DFT results

Q: What does revPBE+D3(BJ) give for a (11-20)-oriented zinc silicon nitride surface [No. 156] (7.6 Å film) (remark: doubtful: it includes the strain energy of another functional's geometry)?
A: The E_surf is 1.59 J m⁻².

Task: estimate the EAM (force field) result for a (010)-oriented NiAl2 surface [No. 11] (5.6 Å film).
Answer: E_surf 1.43 J m⁻²

Q: What does PBE give for a (001)-oriented HfCuGe surface [No. 139] (20.0 Å film) (remark: doubtful: it includes the strain energy of another functional's geometry)?
A: The E_surf is 1.71 J m⁻².

Q: What does PBE give for the (010) surface of CaMgC4 [Cm] (3.7 Å film)?
A: The E_surf is 0.26 J m⁻².

Q: What does PBEsol give for the (001) surface of orthorhombic BaBr2 [Pnma] (9.9 Å film)?
A: The E_surf is 0.22 J m⁻².

Q: What does SevenNet-l3i5 (machine-learned potential) give for a (100)-oriented diplatinum silicide surface [No. 139] (9.8 Å film) (remark: doubtful)?
A: The E_surf is 1.13 J m⁻².

Q: What does PBEsol give for a (11-20)-oriented Ti4SiPd surface [No. 187] (4.5 Å film) (remark: doubtful: it includes the strain energy of another functional's geometry)?
A: The E_surf is 2.02 J m⁻².

Task: estimate the PET-OMAD-S (machine-learned potential) result for a (11-20)-oriented Ti2InC MAX phase surface (4.7 Å film).
Answer: E_surf 2.32 J m⁻²

Q: What does PBE give for the (001) surface of Al2SiO5 [Cmcm] (13.6 Å film) (remark: doubtful: it includes the strain energy of another functional's geometry)?
A: The E_surf is 1.46 J m⁻².

Task: estimate the PBE+D3(BJ) result for a (010)-oriented ordered Sb2Se0.5Te2.5 surface [No. 8] (4.2 Å film) (remark: doubtful: it includes the strain energy of another functional's geometry).
Answer: E_surf 0.49 J m⁻²

In the lab, SiO2 (phase not stated) shows a mean surface energy of 0.3 J/m².
Task: estimate the PW91 result for the (001) surface of keatite (silicon dioxide) (9.1 Å film) (remark: doubtful: it includes the strain energy of another functional's geometry).
Answer: E_surf 1.83 J m⁻²

Task: estimate the LDA result for a (010)-oriented TlBS3 surface [No. 14] (5.9 Å film) (remark: doubtful: it includes the strain energy of another functional's geometry).
Answer: E_surf 0.14 J m⁻²

Q: What does PBEsol give for a (010)-oriented PtPdSi2 surface [No. 26] (18.0 Å film)?
A: The E_surf is 2.24 J m⁻².

Q: What does PBEsol give for a (11-20)-oriented Ta2CAl surface [No. 166] (7.7 Å film)?
A: The E_surf is 2.80 J m⁻².

Q: What does PBEsol give for a (110)-oriented ordered In0.5Ga0.5 surface [No. 221] (7.5 Å film)?
A: The E_surf is 0.45 J m⁻².

Q: What does LDA give for a (11-20)-oriented InGaNAs surface [No. 156] (3.8 Å film) (remark: doubtful: it includes the strain energy of another functional's geometry)?
A: The E_surf is 0.55 J m⁻².

Task: estimate the PBEsol result for the (001) surface of galena (lead sulphide) [No. 225] (5.9 Å film).
Answer: E_surf 0.18 J m⁻²

In experiments on Fe (α (bcc), Im-3m), the mean surface energy is 2.2 J/m².
Task: estimate the EAM (force field) result for the (10-10) surface of hcp Fe [P63/mmc] (4.3 Å film) (remark: doubtful: this method may have relaxed the cell to another structure than the given one).
Answer: E_surf 1.40 J m⁻²

Q: What does PBEsol give for a (10-10)-oriented TiPdGe surface [No. 189] (18.9 Å film)?
A: The E_surf is 1.83 J m⁻².

Q: What does LDA give for a (100)-oriented Co2NiSi6 surface [No. 139] (3.8 Å film) (remark: doubtful: it includes the strain energy of another functional's geometry)?
A: The E_surf is 1.94 J m⁻².

Q: What does PBEsol give for a (110)-oriented YScN2 surface [No. 123] (11.8 Å film) (remark: doubtful: it includes the strain energy of another functional's geometry)?
A: The E_surf is 1.07 J m⁻².

Task: estimate the rev-vdW-DF2 result for a (010)-oriented HfTiN surface [No. 65] (3.7 Å film) (remark: doubtful: it includes the strain energy of another functional's geometry).
Answer: E_surf 2.77 J m⁻²

Task: estimate the PBEsol result for the (010) surface of ottemannite Sn2S3 [Pnma] (7.6 Å film).
Answer: E_surf 0.40 J m⁻²

Task: estimate the PBEsol result for a (001)-oriented FeSi-type ruthenium monosilicide surface [No. 198] (7.0 Å film).
Answer: E_surf 2.45 J m⁻²